First-principles data

compound & space group & system & method & total spin population on the F atoms [electrons] & total spin population on the N atoms [electrons] & total spin population on the O atoms [electrons] & total spin population on the Si atoms [electrons] \\
\hline
alpha-quartz silica & No. 154 & N–F defect pair (N$_\text{O}$–F$_\text{i}$), charge state +1, total spin 1/2, approximate point group C1 & r2SCAN on HSE06 geometries & 0.15 & 0.75 & 0.12 & -0.01 \\